Simulation summary

| compound | space group | case | observed | method | result |
|---|---|---|---|---|---|
| CdZn3Sn2O8 | R-3m | - | - | r2SCAN | unit-cell parameter a 6.215 angstrom; lattice parameter c 15.20 angstrom; density ρ 6.603 g/cm3; mean nearest-neighbor separation 2.023 angstrom |
| Pt5In | P-62m | - | - | r2SCAN | unit-cell parameter a 4.877 angstrom; lattice parameter c 4.653 angstrom; density ρ 18.88 g/cm3; mean nearest-neighbor separation 2.793 angstrom; minimum first-shell distance around Pt 2.769 angstrom; longest Pt bond length in the first coordination shell 2.912 angstrom |
| SnSi5C2 | Amm2 | - | - | r2SCAN | unit-cell parameter a 3.171 angstrom; length of lattice vector b 7.669 angstrom; lattice parameter c 10.44 angstrom; density ρ 3.705 g/cm3; mean nearest-neighbor separation 2.070 angstrom |
| Sr4AsBiO | I4mm | - | - | HSE06 | unit-cell parameter a 4.903 angstrom; lattice parameter c 17.40 angstrom; density ρ 5.163 g/cm3; mean nearest-neighbor separation 2.786 angstrom; average Sr nearest-neighbor distance 2.627 angstrom |
| SrAl2C2 | P-3m1 | - | - | r2SCAN | unit-cell parameter a 3.519 angstrom; lattice parameter c 6.587 angstrom; density ρ 3.894 g/cm3; mean nearest-neighbor separation 2.237 angstrom; minimum first-shell distance around Al 2.086 angstrom; longest Al bond length in the first coordination shell 2.139 angstrom |
| MgInAlSe4 | I-4 | - | - | r2SCAN | unit-cell parameter a 5.929 angstrom; lattice parameter c 10.94 angstrom; density ρ 4.160 g/cm3; mean nearest-neighbor separation 2.453 angstrom |
| ordered Cd0.2Zn0.8Te | P3m1 | +1% biaxial strain in the (0001) plane | - | r2SCAN | unit-cell parameter a 4.412 angstrom; lattice parameter c 35.95 angstrom; density ρ 5.545 g/cm3; mean nearest-neighbor separation 2.671 angstrom; minimum first-shell distance around Cd 2.787 angstrom; longest Cd bond length in the first coordination shell 2.823 angstrom |
| CrHfAs2 | P-3m1 | +1% biaxial strain in the (0001) plane | - | r2SCAN | unit-cell parameter a 3.745 angstrom; lattice parameter c 6.163 angstrom; density ρ 8.436 g/cm3; mean nearest-neighbor separation 2.620 angstrom; minimum first-shell distance around Cr 2.583 angstrom; longest Cr bond length in the first coordination shell 2.583 angstrom |
| SrClBr | P21/m | - | - | r2SCAN | unit-cell parameter a 5.826 angstrom; length of lattice vector b 4.659 angstrom; lattice parameter c 7.597 angstrom; density ρ 3.419 g/cm3; mean nearest-neighbor separation 2.984 angstrom; average nearest-neighbor distance around Sr (CN = 7) 3.060 angstrom |
| NaBiHf2O6 | Imm2 | - | - | HSE06 | unit-cell parameter a 5.767 angstrom; length of lattice vector b 7.954 angstrom; lattice parameter c 5.763 angstrom; density ρ 8.604 g/cm3; mean nearest-neighbor separation 2.114 angstrom; minimum first-shell distance around Bi 2.293 angstrom |
| Ca3Ga2P4 | C2/c | - | density 3.174 g/cm³ (monoclinic, single crystal, 200 K, X-ray density) | r2SCAN | unit-cell parameter a 12.62 angstrom; length of lattice vector b 9.852 angstrom; lattice parameter c 6.453 angstrom; density ρ 3.176 g/cm3; mean nearest-neighbor separation 2.529 angstrom; angle between the a and c axes of the conventional cell 91.01 ° |
| Ti5In | P-62m | -0.5% biaxial strain in the (0001) plane | - | r2SCAN | unit-cell parameter a 5.074 angstrom; lattice parameter c 4.773 angstrom; density ρ 5.527 g/cm3; mean nearest-neighbor separation 2.906 angstrom; minimum first-shell distance around Ti 2.888 angstrom; longest Ti bond length in the first coordination shell 2.950 angstrom |
| GaAl3P3Sb | Cm | -3% uniaxial strain along [010] | - | HSE06 | unit-cell parameter a 14.88 angstrom; length of lattice vector b 3.864 angstrom; lattice parameter c 6.958 angstrom; density ρ 3.428 g/cm3; mean nearest-neighbor separation 2.395 angstrom; minimum first-shell distance around Al 2.357 angstrom |
| Sr2Pd2Ag | Immm | - | - | r2SCAN | unit-cell parameter a 4.637 angstrom; length of lattice vector b 5.842 angstrom; lattice parameter c 9.017 angstrom; density ρ 6.743 g/cm3; mean nearest-neighbor separation 2.909 angstrom; minimum first-shell distance around Ag 2.781 angstrom |
| NbPdGa | P63/mmc | - | - | r2SCAN | unit-cell parameter a 4.434 angstrom; lattice parameter c 5.523 angstrom; density ρ 9.504 g/cm3; mean nearest-neighbor separation 2.627 angstrom |
| TeSe2 | C2/m | - | - | rev-vdW-DF2 | unit-cell parameter a 9.860 angstrom; length of lattice vector b 3.962 angstrom; lattice parameter c 5.122 angstrom; density ρ 4.947 g/cm3; mean nearest-neighbor separation 2.554 angstrom; angle between the a and c axes of the conventional cell 106.6 ° |